DFT results

r²SCAN+rVV10 predicts that Fm-3m Cu(110) on R-3m Bi2Se3(0001) (remark: this method failed a lab check: work of separation) has an ideal work of separation (W$_{sep}$) of 1.14 J/m². HSE06 + SOC gives a GaSb$_{0.9375}$As$_{0.0625}$/AlSb$_{0.9375}$As$_{0.0625}$ heterostructure grown on InAs(001) a conduction band step from GaSb0.9375As0.0625 to AlSb0.9375As0.0625 of 0.467 eV, a valence band step from AlSb0.9375As0.0625 to GaSb0.9375As0.0625 of 0.450 eV, a calculated energy gap of GaSb0.9375As0.0625 of 0.548 eV and a calculated energy gap of AlSb0.9375As0.0625 of 1.465 eV. r2SCAN meta-GGA gives an a-SiO$_{2}$/largely crystalline HfO$_{2}$ stack with a dipole layer of 75% V/25% Ti oxide (remark: a learned potential made the glass) a ΔVt of -0.222 V, an added thickness of 3.410 angstrom and a per-cation energy referenced to the corresponding crystalline oxide of -0.128 eV. r²SCAN+rVV10 with HSE06 band edges gives P21/m ZrS3(001) on Fm-3m ZrO2(110) a valence band step from ZrO$_{2}$ to ZrS$_{3}$ of -0.60 eV and a conduction band step from ZrO$_{2}$ to ZrS$_{3}$ of -3.63 eV. r²SCAN with HSE06 band edges predicts that crystalline Nb$_{3}$ZrN$_{4}$ deposited on HfO$_{2}$ (remark: a learned potential made the glass; doubtful) has a hole barrier height of 4.376 eV. r2SCAN meta-GGA gives crystalline MoTa deposited on Al$_{2}$O$_{3}$, with 2 interfacial O atoms per nm² (remark: a learned potential made the glass; this method failed its lab check) an effective work function (EWF) of 3.958 eV. r2SCAN meta-GGA predicts that Au$_{3}$Fe deposited on HfO$_{2}$ (remark: a learned potential made the glass; this method failed a lab check: effective work function on HfO₂) has an effective work function (EWF) of 4.706 eV. r²SCAN+rVV10 gives hexagonal Hf (0001)/orthorhombic V$_{2}$B$_{3}$ (111) an ideal work of separation (W$_{sep}$) of 4.44 J/m², a shortest interatomic distance across the interface of 2.27 angstrom and a work function of Hf minus that of V$_{2}$B$_{3}$ of -0.22 eV. a dielectric-dependent hybrid + SOC predicts that a Ca0.5Ba0.5SnO3/PbZrO3 heterostructure grown on Ca0.5Ba0.5SnO3(001) (remark: this method failed a lab check: barrier for electrons) has a conduction band step from Ca0.5Ba0.5SnO3 to PbZrO3 of 0.911 eV. r²SCAN+rVV10 with HSE06 band edges gives a rhombohedral RbDyS$_{2}$ (10$\bar{1}$4)/tetragonal Cu$_{2}$HgSiTe$_{4}$ (110) junction (remark: 4f levels left out) a valence band step from Cu$_{2}$HgSiTe$_{4}$ to RbDyS$_{2}$ of -1.10 eV and a conduction band step from Cu$_{2}$HgSiTe$_{4}$ to RbDyS$_{2}$ of 1.35 eV. r2SCAN meta-GGA gives crystalline MoV on amorphous ZrO2 with 2 O/nm² between them (remark: a learned potential made the glass) a separated-electrode WF of 4.814 eV and an unrelaxed work of separation of 3.184 J/m². HSE06 + SOC gives In0.625Ga0.375As0.375P0.625/AlAs0.6875P0.3125 on GaAs(001) a conduction band step from In$_{0.625}$Ga$_{0.375}$As$_{0.375}$P$_{0.625}$ to AlAs$_{0.6875}$P$_{0.3125}$ of 0.142 eV, a valence band step from AlAs$_{0.6875}$P$_{0.3125}$ to In$_{0.625}$Ga$_{0.375}$As$_{0.375}$P$_{0.625}$ of 0.511 eV, a calculated energy gap of In$_{0.625}$Ga$_{0.375}$As$_{0.375}$P$_{0.625}$ of 1.278 eV and a calculated energy gap of AlAs$_{0.6875}$P$_{0.3125}$ of 1.930 eV. HSE06 + SOC predicts that a ZnTe$_{0.8125}$S$_{0.1875}$/InP heterostructure grown on InP(110) has a valence band step from InP to ZnTe0.8125S0.1875 of 0.296 eV, a calculated energy gap of ZnTe0.8125S0.1875 of 1.881 eV and a calculated energy gap of InP of 1.384 eV. r²SCAN+rVV10 predicts that trigonal CaI$_{2}$ (0001)/orthorhombic ScAlN$_{2}$ (100) [wurtzite (11-20)] has an ideal work of separation (W$_{sep}$) of 0.31 J/m², a shortest interatomic distance across the interface of 3.21 angstrom and an interfacial dipole shift of -0.27 eV. r²SCAN+rVV10 with HSE06 band edges gives a γ′-Cu$_{3}$Al (100) contact on trigonal TiS$_{2}$ (0001) (remark: this method failed a lab check: a barrier's change between two metals on one substrate) an electron barrier height of 0.22 eV and a hole barrier height of 0.39 eV. r²SCAN+rVV10 gives C2/m Al2O3(100) on I-42d AgGaS2(101) an ideal work of separation (W$_{sep}$) of 0.45 J/m², a shortest interatomic distance across the interface of 1.98 angstrom and an interfacial dipole shift of -1.35 eV. r²SCAN with HSE06 band edges predicts that a film of YIr on BeTe (001) (remark: this method failed its lab check) has an electron barrier height of 1.37 eV and a hole barrier height of 1.04 eV. r²SCAN+rVV10 predicts that cubic FeRh (110)/D03 Fe$_{3}$Al (110) has an ideal work of separation (W$_{sep}$) of 5.26 J/m², a shortest interatomic distance across the interface of 2.42 angstrom and a work function of FeRh minus that of Fe$_{3}$Al of 0.19 eV. r²SCAN+rVV10 with HSE06 band edges gives a cubic LaS (100) contact on cubic ZnGa$_{2}$O$_{4}$ (100) (remark: this method failed a lab check: a barrier's change between two metals on one substrate) an electron barrier height of 0.30 eV and a hole barrier height of 4.11 eV. r²SCAN+rVV10 predicts that antiperovskite Ti$_{3}$AlN (111)/trigonal HfS$_{2}$ (0001) (remark: this method failed a lab check: work of separation) has an ideal work of separation (W$_{sep}$) of 1.94 J/m². r2SCAN meta-GGA gives a film of BaGe on GaP (001) an interfacial energy σ of -0.13 J/m². r²SCAN+rVV10 with HSE06 band edges predicts that rhombohedral BaSnF6 (11-20)/rhombohedral Bi2Se3 (0001) has a valence band step from Bi$_{2}$Se$_{3}$ to BaSnF$_{6}$ of -5.35 eV. r2SCAN meta-GGA predicts that a film of Mg$_{2}$Cu on diamond (001) has an interfacial energy σ of 3.77 J/m². HSE06 + SOC predicts that a GaSb/In$_{0.0625}$Al$_{0.0625}$Ga$_{0.875}$Sb heterostructure grown on GaSb(110) has a conduction band step from GaSb to In$_{0.0625}$Al$_{0.0625}$Ga$_{0.875}$Sb of 0.006 eV, a valence band step from In$_{0.0625}$Al$_{0.0625}$Ga$_{0.875}$Sb to GaSb of -0.006 eV, a calculated energy gap of GaSb of 0.593 eV and a calculated energy gap of In$_{0.0625}$Al$_{0.0625}$Ga$_{0.875}$Sb of 0.593 eV.